## H2O2Zn (P-3m1), two-dimensional crystal, layer count 1
PBEsol+D3(BJ)+U results
theoretical bandgap: 2.72 eV

## NiSb2Sn (R3m)
PET-OMat-S (machine-learned potential) results
remark: without LO-TO splitting
highest phonon wavenumber at q = 0 (without LO–TO splitting): 210 cm⁻¹

## ordered W0.5Mo0.5Te2 (C2/m), two-dimensional crystal, layer count 1
DFT (LDA) results
E_vac − E_CBM: 3.96 eV

## CN5Ta2W4 (Cm), O substituting for N (site 2 of 5), doped with 20% oxygen
SCAN results
D(E) averaged from about 0.4 eV below to about 0.4 eV above E_F: 0.305 states/eV per atom

## WMoO4 (Cm), sheet, 1 layer
DFT-PBE results
E_vac − E_CBM: 5.50 eV

## Mo3N4Ta, (10-10) surface slab, ~7 Å thick, outermost N replaced by P
DFT-PBEsol results
work function: 5.04 eV

## As2Ga3P (P6_3mc)
DFT-PBEsol results
atomic volume: 21.8 Å³/atom

## FeNi2W7 (Amm2)
WC results
D(E) averaged from about 0.4 eV below to about 0.4 eV above E_F: 0.670 states/eV per atom
spin polarization around the Fermi energy: 8.24 %
largest local spin magnetic moment μ_spin: 2.063 μ_B

## Ir3O8Ru (Cmmm), neutral missing O atom (site 1 of 3), supercell of 24 atoms
DFT-PBE results
D(E) averaged from about 0.4 eV below to about 0.4 eV above E_F: 0.494 states/eV per atom

## GaSc6Te2 (P-62m)
PET-OMat-S (machine-learned potential) results
atomic volume: 22.7 Å³/atom

## TaNb3AsP3 (Pmm2), neutral Nb vacancy (next to 4 As and 2 P), 32-atom cell, from the pure elements
DFT-PBEsol results
energy of formation: 3.93 eV

## half-Heusler CuMgSn, Li substituting for Mg, site fraction 1/8
DFT (LDA) results
D(E) averaged from about 0.4 eV below to about 0.4 eV above E_F: 0.343 states/eV per atom

## In6NP5 (P2), neutral missing P atom (site 1 of 3), 24-site supercell, all Δμ = 0 relative to the elemental phases
DFT-PBE results
energy of formation: 2.10 eV

## PtS4Sn (C2/m), two-dimensional crystal, layer count 1
r²SCAN+D3(BJ) results
hole eff. mass (directional harmonic avg.): 0.469 m_e

## MnRh (Pm-3m), (110) surface, 16.9 Å film
DFT-PBEsol results
mean NN distance: 2.555 Å
film thickness (nucleus to nucleus): 14.91 Å
shortest interatomic contact: 2.476 Å

## GeSSe3Sn, two-dimensional crystal
DFT-PBEsol results
ionization energy: 5.88 eV